formula & system & theory & remark & ²H quadrupole coupling constant C_Q [MHz] & EFG asymmetry parameter η \\
\hline
amorphous indium zinc oxide with an atomic In:Zn ratio of 1:2 & H atom (neighbours Zn at 1.78 Å (which has 3 O), In at 1.86 Å (3 O); nearest O at 2.53 and 2.60 Å) at an O vacancy with two H 4.1 and 4.2 Å away (charge 0; as two H on metals; the missing O was bonded to 4 In; the metals nearest to the vacant site are In at 2.3 Å, In at 2.6 Å, In at 2.6 Å, In at 2.8 Å and Zn at 3.0 Å) & r2SCAN meta-GGA & such values missed their lab check, which had only other elements; a learned potential made the glass & 0.043 & 0.76 \\
amorphous indium gallium zinc oxide with an atomic ratio of In:Ga:Zn = 3:2:1 & H atom (of a hydroxyl; nearest O at 0.969 and 2.55 Å; its O has Ga at 2.04 Å (which has 5 O), In at 2.23 Å (6 O), In at 2.32 Å (6 O)) at interstitial H (charge -1; as a hydroxyl; nearest metals Ga at 2.5 Å, In at 2.7 Å, In at 2.9 Å, In at 2.9 Å and In at 3.0 Å) & HSE06 on r²SCAN geometries & such values missed their lab check, which had only other elements; a learned potential made the glass; it may ionize in a larger cell; metals trap two of the electrons, and in HSE06 such forms are almost never as stable as charge +1; includes a lasting rearrangement of the glass & 0.294 & 0.05 \\
amorphous indium gallium zinc oxide with an atomic ratio of In:Ga:Zn = 1:4:1 & H atom (of a hydroxyl; nearest O at 0.974 and 2.26 Å; its O has Ga at 1.93 Å (which has 4 O), In at 2.21 Å (5 O)) at interstitial H (charge +1; as a hydroxyl; nearest metals Ga at 2.4 Å, Ga at 2.6 Å, In at 2.6 Å, Zn at 2.8 Å and In at 3.3 Å) & LAK on r²SCAN geometries & such values missed their lab check, which had only other elements; a learned potential made the glass; includes a lasting rearrangement of the glass & 0.273 & 0.07 \\
amorphous In-Ga-Zn oxide (In:Ga:Zn = 2:1:3) & H atom (of a hydroxyl; nearest O at 0.996 and 1.66 Å; its O has Zn at 1.94 Å (which has 4 O), Zn at 2.08 Å (4 O), Zn at 2.26 Å (5 O)) at interstitial H (charge -1; as a hydroxyl; nearest metals Zn at 2.3 Å, Zn at 2.3 Å, Zn at 2.5 Å, Zn at 2.6 Å and Zn at 2.8 Å) & r2SCAN meta-GGA & such values missed their lab check, which had only other elements; a learned potential made the glass; metals trap two of the electrons, and in HSE06 such forms are almost never as stable as charge +1; includes a lasting rearrangement of the glass & 0.204 & 0.10 \\
amorphous indium gallium zinc oxide with an atomic ratio of In:Ga:Zn = 2:1:2 & H atom (neighbours Zn at 1.64 Å (which has 3 O), In at 2.10 Å (4 O), In at 2.28 Å (5 O); nearest O at 2.71 and 2.74 Å) at an O vacancy holding two H (charge 0; as two H on metals; the missing O was bonded to 3 In and 1 Zn; nearest metals In at 2.0 Å, Zn at 2.1 Å, In at 2.2 Å, In at 2.3 Å and Zn at 3.6 Å) & HSE06 on r²SCAN geometries & such values missed their lab check, which had only other elements; a learned potential made the glass & 0.060 & 0.33 \\
amorphous gallium zinc oxide with an atomic Ga:Zn ratio of 2:1 & H atom (of a hydroxyl; nearest O at 0.977 and 2.31 Å; its O has Ga at 1.89 Å (which has 4 O), Zn at 2.15 Å (4 O), Zn at 2.15 Å (5 O)) at interstitial H (charge +1; as a hydroxyl; nearest metals Ga at 2.3 Å, Zn at 2.6 Å, Zn at 2.6 Å, Ga at 3.1 Å and Zn at 3.1 Å) & LAK on r²SCAN geometries & such values missed their lab check, which had only other elements; a learned potential made the glass & 0.264 & 0.08 \\
amorphous In$_2$O$_3$ (a-In$_2$O$_3$) & H atom (of a hydroxyl; nearest O at 0.978 and 2.55 Å; its O has In at 2.16 Å (which has 6 O), In at 2.19 Å (5 O), In at 2.63 Å (6 O); H at 1.60 Å) at two interstitial H from a split H2 (charge 0; as one H on metal and a hydroxyl; the metals nearest to either H are In at 1.9 Å, In at 2.1 Å, In at 2.6 Å, In at 2.6 Å and In at 3.1 Å) & HSE06 on r²SCAN geometries & such values missed their lab check, which had only other elements; a learned potential made the glass; includes a lasting rearrangement of the glass & 0.262 & 0.05 \\
amorphous indium gallium oxide with an atomic In:Ga ratio of 1:5 & H atom (of a hydroxyl; nearest O at 0.989 and 1.76 Å; its O has Ga at 1.96 Å (which has 5 O), In at 2.13 Å (6 O)) at interstitial H (charge +1; as a hydroxyl; nearest metals Ga at 2.5 Å, Ga at 2.6 Å, In at 2.7 Å, Ga at 3.2 Å and Ga at 3.4 Å) & HSE06 on r²SCAN geometries & such values missed their lab check, which had only other elements; a learned potential made the glass; includes a lasting rearrangement of the glass & 0.220 & 0.12 \\
amorphous indium gallium oxide with an atomic In:Ga ratio of 1:2 & H atom (neighbours Ga at 1.52 Å (which has 3 O); nearest O at 2.22 and 2.63 Å) at an O vacancy holding one H (charge -1; as H on metal; the missing O was bonded to 2 In and 2 Ga; nearest metals In at 1.8 Å, Ga at 2.0 Å, In at 2.1 Å, Ga at 2.5 Å and Ga at 3.7 Å) & r2SCAN meta-GGA & such values missed their lab check, which had only other elements; a learned potential made the glass; metals trap two of the electrons, and in HSE06 such forms are almost never as stable as charge +1 & 0.090 & 0.04 \\
amorphous indium zinc oxide with an atomic In:Zn ratio of 1:1 & H atom (neighbours Zn at 1.54 Å (which has 3 O), In at 1.92 Å (4 O); nearest O at 2.29 and 2.55 Å) at an O vacancy with one H 3.6 Å away (charge -1; as H on metal; the missing O was bonded to 1 In and 3 Zn; the metals nearest to the vacant site are In at 2.0 Å, Zn at 2.1 Å, In at 2.4 Å, In at 2.6 Å and Zn at 3.1 Å) & LAK on r²SCAN geometries & such values missed their lab check, which had only other elements; a learned potential made the glass; it may ionize in a larger cell; metals trap two of the electrons, and in HSE06 such forms are almost never as stable as charge +1 & 0.074 & 0.47 \\
amorphous In-Zn oxide (In:Zn = 5:1) & H atom (of a hydroxyl; nearest O at 0.970 and 2.03 Å; its O has In at 2.26 Å (which has 6 O), In at 2.38 Å (6 O), In at 2.46 Å (6 O)) at interstitial H (charge -1; as a hydroxyl; nearest metals In at 2.5 Å, In at 2.5 Å, In at 2.6 Å, In at 2.9 Å and In at 2.9 Å) & LAK on r²SCAN geometries & such values missed their lab check, which had only other elements; a learned potential made the glass; the structure isn't a minimum in HSE06; it may ionize in a larger cell; metals trap two of the electrons, and in HSE06 such forms are almost never as stable as charge +1; includes a lasting rearrangement of the glass & 0.276 & 0.03 \\
amorphous indium gallium zinc oxide with an atomic ratio of In:Ga:Zn = 1:1:2 & H atom (of a hydroxyl; nearest O at 0.988 and 2.45 Å; its O has Zn at 1.98 Å (which has 4 O), In at 2.27 Å (5 O), In at 2.31 Å (5 O); H at 1.59 Å) at two interstitial H from a split H2 (charge 0; as one H on metal and a hydroxyl; the metals nearest to either H are Zn at 1.6 Å, Zn at 2.5 Å, In at 2.6 Å, In at 2.6 Å and In at 2.8 Å) & r2SCAN meta-GGA & such values missed their lab check, which had only other elements; a learned potential made the glass & 0.227 & 0.01 \\
amorphous In-Ga-Zn oxide (In:Ga:Zn = 4:1:1) & H atom (of a hydroxyl; nearest O at 0.969 and 2.60 Å; its O has Zn at 2.06 Å (which has 4 O), Zn at 2.18 Å (4 O), In at 2.35 Å (6 O)) at an O vacancy holding two H (charge +2; as one H on metal and a hydroxyl; the missing O was bonded to 3 In and 1 Zn; nearest metals In at 2.1 Å, In at 2.3 Å, Zn at 2.3 Å, In at 2.6 Å and Ga at 3.3 Å) & HSE06 on r²SCAN geometries & such values missed their lab check, which had only other elements; a learned potential made the glass & 0.302 & 0.02 \\
amorphous indium gallium zinc oxide with an atomic ratio of In:Ga:Zn = 10:1:1 & H atom (of a hydroxyl; nearest O at 0.979 and 1.93 Å; its O has In at 2.17 Å (which has 6 O), Ga at 2.28 Å (6 O), In at 2.35 Å (5 O)) at interstitial H (charge -1; as a hydroxyl; nearest metals In at 2.5 Å, In at 2.7 Å, In at 2.8 Å, Ga at 2.8 Å and Ga at 2.9 Å) & LAK on r²SCAN geometries & such values missed their lab check, which had only other elements; a learned potential made the glass; it may ionize in a larger cell; metals trap two of the electrons, and in HSE06 such forms are almost never as stable as charge +1 & 0.253 & 0.04 \\
amorphous gallium zinc oxide with an atomic Ga:Zn ratio of 5:1 & H atom (neighbours Ga at 1.56 Å (which has 3 O), Zn at 2.17 Å (4 O); nearest O at 2.45 and 2.63 Å) at an O vacancy holding one H (charge +1; as H on metal; the missing O was bonded to 2 Ga and 1 Zn; nearest metals Ga at 1.7 Å, Zn at 2.0 Å, Ga at 2.5 Å, Ga at 2.8 Å and Ga at 3.2 Å) & LAK on r²SCAN geometries & such values missed their lab check, which had only other elements; a learned potential made the glass & 0.082 & 0.18 \\
amorphous indium gallium zinc oxide with an atomic ratio of In:Ga:Zn = 3:1:1 & H atom (neighbours In at 1.73 Å (which has 4 O); nearest O at 2.47 and 2.71 Å) at an O vacancy holding one H (charge -1; as H on metal; the missing O was bonded to 2 In and 1 Ga; nearest metals In at 2.0 Å, Ga at 2.2 Å, In at 2.3 Å, In at 3.4 Å and Ga at 3.6 Å) & r2SCAN meta-GGA & such values missed their lab check, which had only other elements; a learned potential made the glass; metals trap two of the electrons, and in HSE06 such forms are almost never as stable as charge +1 & 0.056 & 0.10 \\
amorphous Ga$_2$O$_3$ (a-Ga$_2$O$_3$) & H atom (neighbours Ga at 1.77 Å (which has 4 O), Ga at 1.77 Å (4 O); nearest O at 2.48 and 2.53 Å) at an O vacancy holding two H (charge +2; as one H on metal and a hydroxyl; the missing O was bonded to 3 Ga; nearest metals Ga at 1.8 Å, Ga at 1.8 Å, Ga at 2.3 Å, Ga at 2.9 Å and Ga at 3.3 Å) & r2SCAN meta-GGA & such values missed their lab check, which had only other elements; a learned potential made the glass & 0.063 & 0.38 \\
amorphous indium gallium oxide with an atomic In:Ga ratio of 2:1 & H atom (of a hydroxyl; nearest O at 0.984 and 1.98 Å; its O has Ga at 1.93 Å (which has 5 O), In at 2.34 Å (6 O), In at 2.40 Å (5 O)) at interstitial H (charge -1; as a hydroxyl; nearest metals Ga at 2.4 Å, In at 2.5 Å, In at 2.7 Å, In at 2.9 Å and In at 3.0 Å) & HSE06 on r²SCAN geometries & such values missed their lab check, which had only other elements; a learned potential made the glass; the structure isn't a minimum in HSE06; it may ionize in a larger cell; metals trap two of the electrons, and in HSE06 such forms are almost never as stable as charge +1 & 0.239 & 0.04 \\
amorphous gallium zinc oxide with an atomic Ga:Zn ratio of 1:2 & H atom (of a hydroxyl; nearest O at 1.038 and 1.42 Å; its O has Zn at 1.92 Å (which has 4 O), Zn at 2.01 Å (4 O), Zn at 2.09 Å (5 O)) at interstitial H (charge -1; as a hydroxyl; nearest metals Zn at 2.2 Å, Zn at 2.4 Å, Zn at 2.4 Å, Zn at 2.5 Å and Zn at 2.6 Å) & LAK on r²SCAN geometries & such values missed their lab check, which had only other elements; a learned potential made the glass; metals trap two of the electrons, and in HSE06 such forms are almost never as stable as charge +1; includes a lasting rearrangement of the glass & 0.112 & 0.20 \\
InGaZnO$_4$ (amorphous, quench rate = 3 K/ps) & H atom (neighbours Zn at 1.82 Å (which has 4 O), In at 1.93 Å (4 O); nearest O at 2.53 and 2.54 Å) at an O vacancy with one H 2.2 Å away (charge -1; as H on metal; the missing O was bonded to 1 In, 1 Ga and 2 Zn; the metals nearest to the vacant site are Ga at 1.7 Å, Zn at 1.8 Å, Zn at 2.3 Å, In at 2.4 Å and Zn at 2.9 Å) & HSE06 on r²SCAN geometries & such values missed their lab check, which had only other elements; a learned potential made the glass; metals trap two of the electrons, and in HSE06 such forms are almost never as stable as charge +1 & -0.031 & 0.83 \\